{"compound": "perovskite YCrO₃", "system": "(100) biaxial strain, ε_∥ = +2%, ε_⊥ = 0", "method": "revTPSS", "remark": "not the ground state", "net magnetic moment μ [μB per atom]": 0.60}
{"compound": "Ti2CoCu", "space_group": "P4/mmm", "method": "r2SCAN meta-GGA", "remark": "doubtful", "net magnetic moment μ [μB per atom]": 0.00}
{"compound": "D03 Mn₃Ga", "system": "same cell size and shape as Ru₃Ga", "method": "DFT (PBEsol)", "net magnetic moment μ [μB per atom]": 1.58, "expt.": "Mn3Ga (cubic D0_3, Fm-3m): saturation moment per atom = 0.133 μB (film, 300 K, on V-buffered MgO, possible atomic disorder)"}
{"compound": "hexagonal CoCu", "space_group": "P6₃/mmc", "method": "DFT-LDA", "net magnetic moment μ [μB per atom]": 0.76}
{"compound": "orthorhombic VCoSi", "space_group": "Pnma", "method": "DFT (PBE)", "net magnetic moment μ [μB per atom]": 0.00}
{"compound": "tetragonal Sr₂ZrRuO₆", "space_group": "P4/mmm", "method": "r2SCAN+rVV10", "remark": "not the ground state; doubtful", "net magnetic moment μ [μB per atom]": 0.20}
{"compound": "rhodochrosite (MnCO₃)", "space_group": "R3̄c", "system": "uniaxial [112̄0] strain of -0.5%", "method": "DFT (PBEsol)", "net magnetic moment μ [μB per atom]": 0.00}
{"compound": "tetragonal Mn₂As", "space_group": "P4/nmm", "method": "RPBE", "net magnetic moment μ [μB per atom]": 0.00}